bare Mo(110), surface Mo atom (bonded to 10 Mo, and to Cl of the adsorbate; level with the adsorbate-free surface's top heavy atom; one of 6 alike) beside reacted GaCl3 (split into Ga (on Mo) and 3 × Cl (on Mo)), coverage 0.89 per nm² by r²SCAN ΔSCF on r²SCAN+rVV10 geometries (remark: its lab check passed, but had no case like this; other products may be lower) -> Fermi-referenced Mo 3d5/2 XPS binding energy calibrated to a single measured peak 227.74 eV, Mo 3d5/2 BE shift from the substrate signal -0.15 eV, Mo 3d5/2 CLS in the initial-state approximation, relative to the substrate peak -0.02 eV, Mo 3d5/2 final-state shift vs. the substrate line -0.13 eV